First-principles data

[r2SCAN+U] V3Ca2Sr3O13 (P-1), (001) surface: H adsorption energy at an anion site = 0.27 eV
[r²SCAN] Nb2Bi5O12 (C2/m), (10-1) surface: H adsorption energy at an anion site = 0.12 eV
[r2SCAN+rVV10] V2O5 (divanadium pentoxide) (C2/m), (001) surface: H adsorption energy at an anion site = -0.53 eV
[r2SCAN+U] Ti3AlO8 (P-1), (201) surface, on: anion: H adsorption energy at an anion site = -3.00 eV
[r²SCAN] Zr2PbO6 (Pbca), (100) surface: H adsorption energy at an anion site = -1.66 eV
[r2SCAN+U] Sr4MgV3O13 (P-1), (010) surface, on: anion: H adsorption energy at an anion site = -2.72 eV
[r2SCAN+U] GaVO4 (gallium orthovanadate) (Cmcm), (110) surface, on: anion: H adsorption energy at an anion site = -0.49 eV
[r2SCAN+U] Sr2FeScO5 (P21/c), (001) surface, on: anion: H adsorption energy at an anion site = -0.72 eV
[r2SCAN+U] VTaO5 (Pnma), (100) surface, on: anion: H adsorption energy at an anion site = -0.28 eV
[r2SCAN+U] V10SrO15 (Cmce), (001) surface: H adsorption energy at an anion site = -0.43 eV
[r²SCAN] MoO3 (molybdic anhydride) (P6322), (0001) surface, on: anion: H adsorption energy at an anion site = -0.79 eV
[r²SCAN] double perovskite BiYBa2O6, (100) surface, on: anion: H adsorption energy at an anion site = -1.48 eV
[r²SCAN] BiNa2SbO6 (Pnn2), (010) surface, on: anion: H adsorption energy at an anion site = -2.61 eV
[r2SCAN+U] CoK2Si3O9 (P63/m), (10-12) surface, on: anion: H adsorption energy at an anion site = -2.97 eV
[r²SCAN] Nb3Sc11O24 (P1), (-112) surface: H adsorption energy at an anion site = -0.01 eV
[r2SCAN+U] Ti2ScBa3O9 (Cmcm), (010) surface, on: anion: H adsorption energy at an anion site = -1.67 eV